First-principles data

r2SCAN predicts that an O atom (bonded to 3 Ga at 1.84 to 2.10 Å) in non-crystalline In-Ga oxide of metal composition In:Ga = 1:2 (defect-free, quenched sample 5) (remark: such values missed their lab check; a learned potential made the glass) has a C_Q (e²qQ/h) of ¹⁷O of 5.24 MHz and an EFG tensor asymmetry of 0.58. r2SCAN predicts that an O atom (bonded to 2 In, 1 Ga and 1 Zn; to 1 In, 1 Ga and 1 Zn without the defect; 2.57 Å from the defect) at interstitial H (charge -1; as H on metal; nearest metals In at 2.0 Å, In at 2.0 Å, Zn at 2.6 Å, Zn at 3.0 Å and Ga at 3.2 Å) in a-InGaZnO (In:Ga:Zn = 5:1:3) (remark: such values missed their lab check; a learned potential made the glass; usually not the lowest form at this charge; the sign means little, as η is near 1) has a C_Q (e²qQ/h) of ¹⁷O of -2.97 MHz and an EFG tensor asymmetry of 0.90. HSE06 on r2SCAN geometries predicts that an O atom (bonded to 1 Ga and 3 Zn at 1.87 to 2.18 Å) (the higher in coupling of 2 such) in non-crystalline Ga-Zn oxide of metal composition Ga:Zn = 1:2 (defect-free, quenched sample 4) (remark: such values missed their lab check; a learned potential made the glass) has a C_Q (e²qQ/h) of ¹⁷O of 2.31 MHz. LAK on r2SCAN geometries gives an O atom (bonded to 1 In, 1 Ga and 1 Zn; 3.19 Å from the defect) at an O vacancy (charge +2; the missing O was bonded to 1 In, 1 Ga and 2 Zn; nearest metals In at 2.2 Å, Zn at 2.3 Å, Ga at 2.5 Å, Zn at 2.6 Å and In at 3.6 Å) in a-InGaZnO (In:Ga:Zn = 3:2:1) (remark: such values missed their lab check; a learned potential made the glass; includes a lasting rearrangement of the glass; the sign means little, as η is near 1) a C_Q (e²qQ/h) of ¹⁷O of 4.55 MHz. r2SCAN predicts that an O atom (bonded to 3 Ga; 3.05 Å from the defect) at interstitial H (charge +1; as a hydroxyl; nearest metals Ga at 2.4 Å, Ga at 2.5 Å, Ga at 3.0 Å, Ga at 3.1 Å and Ga at 3.2 Å) in amorphous Ga2O3 (remark: such values missed their lab check; a learned potential made the glass) has a C_Q (e²qQ/h) of ¹⁷O of 5.92 MHz and an EFG tensor asymmetry of 0.42. HSE06 on r2SCAN geometries gives an O atom (bonded to 2 Ga and 1 Zn; 2.95 Å from the defect) at an O vacancy holding two H (charge 0; as two H on metals; the missing O was bonded to 2 Ga and 1 Zn; nearest metals Ga at 1.7 Å, Ga at 1.9 Å, Zn at 2.0 Å, Zn at 3.0 Å and Ga at 3.1 Å) in non-crystalline Ga-Zn oxide of metal composition Ga:Zn = 2:1 (remark: such values missed their lab check; a learned potential made the glass) a C_Q (e²qQ/h) of ¹⁷O of 5.55 MHz. HSE06 on r2SCAN geometries predicts that an O atom (bonded to 1 In and 2 Ga; 2.49 Å from the defect) at interstitial H (charge +1; as a hydroxyl; nearest metals Ga at 2.3 Å, Zn at 2.3 Å, Ga at 2.4 Å, Ga at 2.5 Å and In at 2.8 Å) in a-InGaZnO (In:Ga:Zn = 1:4:1) (remark: such values missed their lab check; a learned potential made the glass) has a C_Q (e²qQ/h) of ¹⁷O of 5.47 MHz. r2SCAN predicts that an O atom (bonded to 2 In, 1 Ga and 1 Zn; 3.24 Å from the defect) at an O vacancy holding one H (charge +1; as H on metal; the missing O was bonded to 1 In, 2 Ga and 1 Zn; nearest metals Ga at 1.8 Å, Zn at 1.8 Å, In at 2.2 Å, Ga at 2.9 Å and In at 3.7 Å) in a-InGaZnO (In:Ga:Zn = 2:1:1) (remark: such values missed their lab check; a learned potential made the glass) has a C_Q (e²qQ/h) of ¹⁷O of 1.92 MHz and an EFG tensor asymmetry of 0.84. r2SCAN gives an O atom (bonded to 3 In and 1 Ga at 2.00 to 2.31 Å) in a-InGaZnO (In:Ga:Zn = 3:1:1) (defect-free, quenched sample 6) (remark: such values missed their lab check; a learned potential made the glass) a C_Q (e²qQ/h) of ¹⁷O of 2.84 MHz and an EFG tensor asymmetry of 0.65. r2SCAN gives an O atom (bonded to 3 In and 1 Zn at 1.90 to 2.40 Å) in amorphous In-Ga-Zn oxide (In:Ga:Zn = 5:1:6) (defect-free, quenched sample 7) (remark: such values missed their lab check; a learned potential made the glass) a C_Q (e²qQ/h) of ¹⁷O of 3.05 MHz and an EFG tensor asymmetry of 0.24. LAK on r2SCAN geometries predicts that an O atom (bonded to 4 In; 3.60 Å from the defect) at an O vacancy with one H 2.8 Å away (charge -1; as H on metal; the missing O was bonded to 3 In; the metals nearest to the vacant site are In at 1.5 Å, In at 1.9 Å, In at 2.3 Å, In at 2.8 Å and In at 3.4 Å) in non-crystalline In-Zn oxide of metal composition In:Zn = 5:1 (remark: such values missed their lab check; a learned potential made the glass; metals trap two of the electrons, and in HSE06 such forms are almost never as stable as charge +1) has a C_Q (e²qQ/h) of ¹⁷O of -2.34 MHz. r2SCAN predicts that an O atom (bonded to 1 In and 2 Ga; 3.04 Å from the defect) at interstitial H (charge +1; as a hydroxyl; nearest metals Ga at 2.4 Å, In at 2.6 Å, In at 2.7 Å, In at 3.4 Å and In at 3.6 Å) in non-crystalline In-Ga oxide of metal composition In:Ga = 3:1 (remark: such values missed their lab check; a learned potential made the glass) has a C_Q (e²qQ/h) of ¹⁷O of 4.67 MHz and an EFG tensor asymmetry of 0.78. LAK on r2SCAN geometries predicts that an O atom (bonded to 2 In and 2 Zn; 3.14 Å from the defect) at interstitial H (charge +1; as a hydroxyl; nearest metals Zn at 2.3 Å, Zn at 2.4 Å, Zn at 2.5 Å, In at 2.6 Å and Zn at 2.7 Å) in non-crystalline In-Zn oxide of metal composition In:Zn = 1:2 (remark: such values missed their lab check; a learned potential made the glass; includes a lasting rearrangement of the glass) has a C_Q (e²qQ/h) of ¹⁷O of 2.42 MHz. LAK on r2SCAN geometries predicts that an O atom (bonded to 2 Ga and 1 Zn; 2.78 Å from the defect) at an O vacancy (charge 0; the missing O was bonded to 2 Ga and 1 Zn; nearest metals Ga at 1.2 Å, Ga at 1.7 Å, Zn at 2.7 Å, Ga at 3.1 Å and Zn at 3.3 Å) in amorphous Ga-Zn oxide (Ga:Zn = 1:1) (remark: such values missed their lab check; a learned potential made the glass) has a C_Q (e²qQ/h) of ¹⁷O of 4.88 MHz. HSE06 on r2SCAN geometries gives an O atom (bonded to 1 In, 1 Ga and 2 Zn; 3.13 Å from the defect) at an O vacancy holding one H (charge +1; as H on metal; the missing O was bonded to 2 In and 2 Zn; nearest metals Zn at 1.7 Å, In at 2.2 Å, In at 2.5 Å, Zn at 2.7 Å and Ga at 3.2 Å) in amorphous In-Ga-Zn oxide (In:Ga:Zn = 1:1:2) (remark: such values missed their lab check; a learned potential made the glass) a C_Q (e²qQ/h) of ¹⁷O of 1.98 MHz. LAK on r2SCAN geometries predicts that an O atom (bonded to 1 In and 2 Ga; 3.09 Å from the defect) at an O vacancy holding two H (charge 0; as two H on metals; the missing O was bonded to 3 Ga; nearest metals Ga at 1.9 Å, Ga at 1.9 Å, Ga at 2.1 Å, Ga at 3.1 Å and Ga at 3.6 Å) in amorphous In-Ga oxide (In:Ga = 1:5) (remark: such values missed their lab check; a learned potential made the glass) has a C_Q (e²qQ/h) of ¹⁷O of 4.42 MHz. HSE06 on r2SCAN geometries predicts that an O atom (bonded to 3 In at 2.08 to 2.17 Å) in non-crystalline In-Zn oxide of metal composition In:Zn = 2:1 (defect-free, quenched sample 7) (remark: such values missed their lab check; a learned potential made the glass) has a C_Q (e²qQ/h) of ¹⁷O of 5.82 MHz. HSE06 on r2SCAN geometries predicts that an O atom (bonded to 2 Ga and 1 Zn; 2.68 Å from the defect) at an O vacancy (charge 0; the missing O was bonded to 3 Ga; nearest metals Ga at 1.6 Å, Ga at 1.7 Å, Ga at 2.3 Å, Ga at 3.2 Å and Ga at 3.3 Å) in non-crystalline Ga-Zn oxide of metal composition Ga:Zn = 5:1 (remark: such values missed their lab check; a learned potential made the glass; includes a lasting rearrangement of the glass) has a C_Q (e²qQ/h) of ¹⁷O of 6.42 MHz. HSE06 on r2SCAN geometries predicts that an O atom (bonded to 3 Ga; 3.85 Å from the defect) at interstitial H (charge -1; as a hydroxyl; nearest metals Ga at 2.4 Å, Zn at 2.6 Å, Zn at 2.7 Å, Zn at 2.8 Å and Zn at 2.8 Å) in non-crystalline Ga-Zn oxide of metal composition Ga:Zn = 1:5 (remark: such values missed their lab check; a learned potential made the glass; metals trap two of the electrons, and in HSE06 such forms are almost never as stable as charge +1; includes a lasting rearrangement of the glass) has a C_Q (e²qQ/h) of ¹⁷O of 6.25 MHz. HSE06 on r2SCAN geometries gives an O atom (bonded to 2 In and 1 Ga at 1.88 to 2.13 Å) in non-crystalline In-Ga oxide of metal composition In:Ga = 2:1 (defect-free, quenched sample 6) (remark: such values missed their lab check; a learned potential made the glass) a C_Q (e²qQ/h) of ¹⁷O of 3.99 MHz. LAK on r2SCAN geometries gives an O atom (bonded to 2 In, 1 Ga and 1 Zn; to 1 In, 1 Ga and 1 Zn without the defect; 2.97 Å from the defect) at an O vacancy holding one H (charge -1; as H on metal; the missing O was bonded to 1 In, 1 Ga and 1 Zn; nearest metals Ga at 1.8 Å, Zn at 2.5 Å, In at 2.6 Å, Zn at 3.0 Å and In at 3.5 Å) in a-InGaZnO (In:Ga:Zn = 4:2:3) (remark: such values missed their lab check; a learned potential made the glass; it may ionize in a larger cell; metals trap two of the electrons, and in HSE06 such forms are almost never as stable as charge +1) a C_Q (e²qQ/h) of ¹⁷O of 2.38 MHz. r2SCAN predicts that an O atom (of a hydroxyl; neighbours Zn at 2.06 Å (which has 4 O), Zn at 2.07 Å (4 O), In at 2.18 Å (6 O); H at 0.979 Å; 0.98 Å from the defect) at interstitial H (charge +1; as a hydroxyl; nearest metals Zn at 2.3 Å, Zn at 2.5 Å, Zn at 2.5 Å, Zn at 2.5 Å and In at 2.6 Å) in non-crystalline In-Zn oxide of metal composition In:Zn = 1:3 (remark: such values missed their lab check; a learned potential made the glass) has a C_Q (e²qQ/h) of ¹⁷O of -5.66 MHz and an EFG tensor asymmetry of 0.53. r2SCAN predicts that an O atom (bonded to 4 In at 2.15 to 2.28 Å) in non-crystalline In2O3 (defect-free, quenched sample 5) (remark: such values missed their lab check; a learned potential made the glass) has a C_Q (e²qQ/h) of ¹⁷O of 3.19 MHz and an EFG tensor asymmetry of 0.37. HSE06 on r2SCAN geometries gives an O atom (bonded to 1 In, 1 Ga and 1 Zn; 3.62 Å from the defect) at interstitial H (charge +1; as a hydroxyl; nearest metals Zn at 2.3 Å, Zn at 2.4 Å, Zn at 2.5 Å, Ga at 2.6 Å and In at 2.9 Å) in amorphous InGaZnO4 quenched at 3 K/ps (remark: such values missed their lab check; a learned potential made the glass; includes a lasting rearrangement of the glass) a C_Q (e²qQ/h) of ¹⁷O of 3.03 MHz.